DFT results

amorphous Hf53Sc47 oxide | DFT (r2SCAN) (remark: a learned potential made the glass) | low-frequency dielectric constant: 19.9
amorphous In51Ge22Si14Zn13 oxide | DFT (r2SCAN) (remark: a learned potential made the glass) | low-frequency dielectric constant: 12.0
amorphous 91.3SiO₂·8.7La₂O₃ | DFT (r2SCAN) (remark: a learned potential made the glass) | low-frequency dielectric constant: 5.90
a-Al₀.₃₉La₀.₃₃Hf₀.₂₁Si₀.₀₇O₁.₀₃₆N₀.₄₀₃ | DFT (r2SCAN) (remark: a learned potential made the glass) | low-frequency dielectric constant: 16.9
amorphous Si50Y23P21Ba6 oxide | DFT (r2SCAN) (remark: a learned potential made the glass) | low-frequency dielectric constant: 7.17
amorphous 53.8In₂O₃·38.5SnO₂·7.7GeO₂ | DFT (r2SCAN) (remark: a learned potential made the glass) | low-frequency dielectric constant: 15.4
amorphous 47.1Ta₂O₅·41.2SiO₂·11.8HfO₂ | DFT (r2SCAN) (remark: a learned potential made the glass) | low-frequency dielectric constant: 11.6
a-Al₀.₄₂Si₀.₃₈Hf₀.₂O₀.₉₉N₀.₅₃₃ | DFT (r2SCAN) (remark: a learned potential made the glass) | low-frequency dielectric constant: 10.0
amorphous 70B₂O₃·30Na₂O | DFT (r2SCAN) (remark: a learned potential made the glass) | low-frequency dielectric constant: 5.38
amorphous 66.7Al₂O₃·13.5Y₂O₃·19.8TiO₂ | DFT (r2SCAN) (remark: a learned potential made the glass) | low-frequency dielectric constant: 12.0
amorphous Al69Zr17Hf14 oxide | DFT (r2SCAN) (remark: a learned potential made the glass) | low-frequency dielectric constant: 12.2
a-La₀.₃₉Sc₀.₃₄Hf₀.₂₇O₀.₆₅₄N₀.₆₅₄ | DFT (r2SCAN) (remark: a learned potential made the glass) | low-frequency dielectric constant: 24.2
amorphous Sn70Ga18Hf12 oxide | DFT (r2SCAN) (remark: a learned potential made the glass) | low-frequency dielectric constant: 15.3
amorphous 81SiO₂·13.7Al₂O₃·5.4B₂O₃ | DFT (r2SCAN) (remark: a learned potential made the glass) | low-frequency dielectric constant: 4.44
amorphous 64.8HfO₂·13.6Al₂O₃·21.6MgO | DFT (r2SCAN) (remark: a learned potential made the glass) | low-frequency dielectric constant: 14.4
amorphous 66SiO₂·34ZnO | DFT (r2SCAN) (remark: a learned potential made the glass) | low-frequency dielectric constant: 5.93
amorphous Al71B22Zr7 oxide | DFT (r2SCAN) (remark: a learned potential made the glass) | low-frequency dielectric constant: 8.17
a-Al₀.₉₃Si₀.₀₇O₀.₉₆₉N₀.₃₇₇ | DFT (r2SCAN) (remark: a learned potential made the glass) | low-frequency dielectric constant: 8.46
amorphous In51Si27Ge22 oxide | DFT (r2SCAN) (remark: a learned potential made the glass) | low-frequency dielectric constant: 10.7
amorphous Al89Ti11 oxide | DFT (r2SCAN) (remark: a learned potential made the glass) | low-frequency dielectric constant: 10.2
amorphous In52Sn25Zr13W10 oxide | DFT (r2SCAN) (remark: a learned potential made the glass) | low-frequency dielectric constant: 18.1
a-Si₀.₆₅Al₀.₁₉B₀.₁₆O₀.₄₈₂N₀.₈₉₅ | DFT (r2SCAN) (remark: a learned potential made the glass) | low-frequency dielectric constant: 7.37
amorphous 48.9SnO₂·44.7ZnO·6.4In₂O₃ | DFT (r2SCAN) (remark: a learned potential made the glass) | low-frequency dielectric constant: 14.0
amorphous 78HfO₂·22Sc₂O₃ | DFT (r2SCAN) (remark: a learned potential made the glass) | low-frequency dielectric constant: 20.1
amorphous 30.5Al₂O₃·25.8La₂O₃·32.8HfO₂·10.9SiO₂ | DFT (r2SCAN) (remark: a learned potential made the glass) | low-frequency dielectric constant: 17.1
amorphous 51.2Ta₂O₅·27.9HfO₂·17.1SrO·3.9Sc₂O₃ | DFT (r2SCAN) (remark: a learned potential made the glass) | low-frequency dielectric constant: 16.6
amorphous 35.1Ta₂O₅·43.2SiO₂·21.6HfO₂ | DFT (r2SCAN) (remark: a learned potential made the glass) | low-frequency dielectric constant: 11.7
amorphous 50Al₂O₃·31.8Sc₂O₃·18.2SiO₂ | DFT (r2SCAN) (remark: a learned potential made the glass) | low-frequency dielectric constant: 10.7
a-Si₀.₆₈Al₀.₂₆B₀.₀₆O₁.₃₈₄N₀.₃₀₄ | DFT (r2SCAN) (remark: a learned potential made the glass) | low-frequency dielectric constant: 5.83
a-Ge₂₇As₂₃Se₃₁S₁₉ | DFT (r2SCAN) (remark: a learned potential made the glass) | low-frequency dielectric constant: 10.5
amorphous Hf40Ta35Ba25 oxide | DFT (r2SCAN) (remark: a learned potential made the glass) | low-frequency dielectric constant: 16.2
amorphous 39SnO₂·18.2In₂O₃·31.2ZnO·11.7Ga₂O₃ | DFT (r2SCAN) (remark: a learned potential made the glass) | low-frequency dielectric constant: 13.7